triclinic C10H14DyN3O10 (P-1, #2)
functional: r2SCAN+rVV10
remark: 4f levels left out
energy above hull: 430 meV/atom
density: 2.19 g/cm³

monoclinic C12H8Ag2FeN8 (C2/c, #15)
functional: r2SCAN+rVV10
formation energy: 0.13 eV/atom

trigonal Ca2GdO3 (P-3m1, #164)
functional: r2SCAN
nearest neighbours (Ca–O): 2.39 Å
nearest neighbours (Gd–O): 2.44 Å

orthorhombic gallium(II) oxide (GaO) (Immm, #71)
functional: r2SCAN
bulk modulus: 112 GPa

monoclinic C6H2CdN2O4 (P2_1/c, #14)
functional: r2SCAN+rVV10
mean Bader basin volume (Cd): 15.2 Å³
mean Bader basin volume (C): 7.2 Å³
mean Bader basin volume (O): 15.3 Å³
mean Bader basin volume (N): 14.9 Å³
mean Bader basin volume (H): 5.3 Å³

triclinic Rb2SnTeSe2 (P-1, #2)
functional: r2SCAN+rVV10
mean Bader basin volume (Rb): 30.5 Å³
mean Bader basin volume (Sn): 22.8 Å³
mean Bader basin volume (Te): 55.4 Å³
mean Bader basin volume (Se): 44.2 Å³

monoclinic CsYCuCl5 (C2/c, #15)
functional: r2SCAN+rVV10 shifted to the HSE06 gap
refractive index at long wavelengths: 1.73
electronic permittivity: 3.01
refractive index at 589 nm: 1.77
birefringence at long wavelengths: 0.048
birefringence at 589 nm: 0.059
Abbe number: 28

orthorhombic Sr3In11 (Immm, #71)
functional: r2SCAN
unscreened plasma energy of free electrons: 4.35 eV
least unscreened plasma energy over polarisations: 3.99 eV
lowest plasmon: 11.01 eV
plasmonic quality −ε1/ε2 at 633 nm: 0.29
sunlight absorbed by an opaque piece: 31 %
daylight through a 10 nm film: 16 %

tetragonal LaGaAl3 (I4mm, #107)
functional: r2SCAN
interband ε2 (0.5 eV): 44
interband ε2 (0.75 eV): 42
interband ε2 (1 eV): 40
interband ε2 (1.25 eV): 40
interband ε2 (1.5 eV): 31
interband ε2 (2 eV): 24

monoclinic Na3Ce2ScSe6 (C2/m, #12)
functional: r2SCAN+rVV10
electron mass (at 7° from [10−1]): 1.2 m_e
electron mass (across that direction): 0.83 m_e

monoclinic CuSbBO5 (C2/c, #15)
functional: r2SCAN
formation energy: -1.59 eV/atom

tetragonal SrAuAl (P4/nmm, #129)
functional: r2SCAN
volume: 24.7 Å³/atom

Cs2PbMgI6 (Fm-3m)
functional: r2SCAN+rVV10
nearest neighbours (Mg–I): 2.89 Å
nearest neighbours (Pb–I): 3.14 Å
nearest neighbours (Cs–I): 4.27 Å

AgZn3InS5 (P1)
functional: r2SCAN
shear modulus: 25.7 GPa
Young's modulus: 68.7 GPa
Poisson ratio: 0.34
density: 4.48 g/cm³
hydrostatic bulk modulus: 69.7 GPa
universal anisotropy index: 0.23

rhombohedral La7OsCl12 (R-3, #148)
functional: r2SCAN+rVV10
formation energy: -2.30 eV/atom

monoclinic Sr6Pd2Cu (C2/m, #12)
functional: r2SCAN+rVV10
volume: 38.9 Å³/atom

Ba2AgWO6 (C2/m)
functional: HSE06
calculated least direct gap: 1.92 eV
calculated band gap with spin-orbit coupling: 1.86 eV

cubic Nd3Cu3Sb4 (I-43d, #220)
functional: r2SCAN
electrons per atom (filled shells, Sb 5p): 3.8
band centre from the valence band top (filled shells, Sb 5p): -2.64 eV

Tl3IClF (P21/m)
functional: r2SCAN+rVV10
formation energy: -1.27 eV/atom

Hf3ZrSn2C2 (P3m1)
functional: r2SCAN
states at the Fermi level: 0.37 per eV per atom

C15H17F2NO (P-1)
functional: r2SCAN+rVV10 shifted to the HSE06 gap
onset of direct absorption at 1 per μm: 4.85 eV
calculated onset above band gap: 0.23 eV
onset of direct absorption at 10 per μm: 5.75 eV
direct absorption at 589 nm: 0.00 per μm
efficiency of an ideal solar cell 0.5 μm thick by direct absorption: 0.0 %

trigonal Ca2In2S5 (P-3m1, #164)
functional: r2SCAN+rVV10
nearest neighbours (In–S): 2.37 Å
nearest neighbours (Ca–S): 2.76 Å

tetragonal FrCaP (P4/nmm, #129)
functional: r2SCAN+rVV10
mean electron effective mass: 0.50 m_e

monoclinic C7H6N2O8 (C2, #5)
functional: r2SCAN+rVV10
mean Bader basin volume (C): 8.4 Å³
mean Bader basin volume (H): 2.8 Å³
mean Bader basin volume (O): 15.8 Å³
mean Bader basin volume (N): 7.0 Å³